{"compound": "Al2InNP2(100) slab", "space_group": "I-4m2", "system": "5.6 Å thin film", "method": "r2SCAN meta-GGA", "surface energy [J/m2]": 1.0}
{"compound": "aluminum selenide(110) slab", "space_group": "Imm2", "system": "18.1 Å thin film", "method": "HSE06 hybrid DFT", "surface energy [J/m2]": 0.4}
{"compound": "AlIrRuZr(110) slab", "space_group": "F-43m", "system": "6.6 Å thin film", "method": "DFT-LDA", "remark": "doubtful: it includes the strain energy of another functional's geometry", "surface energy [J/m2]": 2.6}
{"compound": "ordered Ga0.5Al0.5P0.5As0.5(11-20) slab", "space_group": "P3m1", "system": "7.8 Å thin film", "method": "PBEsol+D3", "remark": "doubtful: it includes the strain energy of another functional's geometry", "surface energy [J/m2]": 0.9}
{"compound": "SnPtMg(10-10) slab", "space_group": "P-62m", "system": "17.2 Å thin film", "method": "DFT (PBEsol)", "surface energy [J/m2]": 1.3}
{"compound": "CaBe2Ge2-type Pd2SrSb2(100) slab", "system": "9.3 Å thin film", "method": "DFT (PBEsol)", "surface energy [J/m2]": 0.8}
{"compound": "ZrCo2Ni4", "space_group": "I4/mmm", "system": "(101) surface, 11.0 Å film", "method": "PET-OMat-S (machine-learned potential)", "surface energy [J/m2]": 2.2}
{"compound": "Ni5Pt4(110) slab", "space_group": "C2/m", "system": "10.0 Å thin film", "method": "DFT (PBEsol)", "surface energy [J/m2]": 2.6}
{"compound": "PdBa2PH(010) slab", "space_group": "P21/m", "system": "8.8 Å thin film", "method": "r2SCAN meta-GGA", "surface energy [J/m2]": 0.5}
{"compound": "RhZrMg(100) slab", "space_group": "P4/nmm", "system": "16.2 Å thin film", "method": "r2SCAN meta-GGA", "surface energy [J/m2]": 1.9}
{"compound": "hexagonal YH3O3(10-10) slab", "system": "10.8 Å thin film", "method": "SCAN", "remark": "doubtful: it includes the strain energy of another functional's geometry", "surface energy [J/m2]": 0.4}
{"compound": "BaSiSe3(001) slab", "space_group": "C2/m", "system": "5.3 Å thin film", "method": "PET-OMAD-S (machine-learned potential)", "surface energy [J/m2]": 0.1}
{"compound": "Cu2GeS2Se(010) slab", "space_group": "Imm2", "system": "5.6 Å thin film", "method": "DFT-LDA", "remark": "doubtful: it includes the strain energy of another functional's geometry", "surface energy [J/m2]": 0.7}
{"compound": "MgBa2H6(111) slab", "space_group": "Fm-3m", "system": "18.4 Å thin film", "method": "r2SCAN meta-GGA", "surface energy [J/m2]": 0.3}
{"compound": "Sr2GaNbO6", "space_group": "I4/m", "system": "(100) surface, 8.3 Å film", "method": "r2SCAN meta-GGA", "surface energy [J/m2]": 1.4}
{"compound": "K2NiF4-type dicalcium silicate(100) slab", "system": "5.3 Å thin film", "method": "SG4", "surface energy [J/m2]": 1.3}
{"compound": "ThZn4", "space_group": "I4/mmm", "system": "(100) surface, 8.4 Å film", "method": "HSE06 hybrid DFT", "remark": "doubtful: it includes the strain energy of another functional's geometry", "surface energy [J/m2]": 1.4}
{"compound": "ZnCdMgSe3(010) slab", "space_group": "Imm2", "system": "6.2 Å thin film", "method": "DFT (PBEsol)", "surface energy [J/m2]": 0.4}
{"compound": "Ag3Co4Ir(11-20) slab", "space_group": "P3m1", "system": "6.7 Å thin film", "method": "DFT (PBEsol)", "surface energy [J/m2]": 1.8}
{"compound": "Ga7Cu2Sr3(100) slab", "space_group": "C2/m", "system": "13.7 Å thin film", "method": "HSE06 hybrid DFT", "remark": "doubtful: it includes the strain energy of another functional's geometry", "surface energy [J/m2]": 0.7}
{"compound": "CuNi2Co(11-20) slab", "space_group": "R-3m", "system": "4.9 Å thin film", "method": "r2SCAN meta-GGA", "surface energy [J/m2]": 2.4}
{"compound": "VTi2WO8(100) slab", "space_group": "Cmmm", "system": "9.8 Å thin film", "method": "r2SCAN meta-GGA", "remark": "not the ground state", "surface energy [J/m2]": 1.0}
{"compound": "ordered CdS0.6Te0.4(11-20) slab", "space_group": "R3m", "system": "8.6 Å thin film", "method": "HISS", "remark": "doubtful: it includes the strain energy of another functional's geometry", "surface energy [J/m2]": 0.3}
{"compound": "Sn3Pt2MgSr2(010) slab", "space_group": "Cm", "system": "4.4 Å thin film", "method": "r2SCAN meta-GGA", "surface energy [J/m2]": 0.9}